DFT results

vapor-phase conversion of Ga(C2H5)3 and Ga(CH3)3 into Ga(C2H5)2(CH3) and Ga(C2H5)(CH3)2 by exchange of ligands | ωB97X-D3(BJ) | length of the new gallium–carbon bond in the first reaction product 1.97 Å | MBO of the newly formed Ga–C bond in product 1 1.05 | Hirshfeld partial charge on the Ga atom of the first product 0.51 e | Ga–C internuclear separation for the new bond in the second-listed product 1.98 Å | Mayer's bond order for the new gallium-carbon bond in the second-listed product 0.99 | Hirshfeld (stockholder) charge on the second product's Ga atom 0.51 e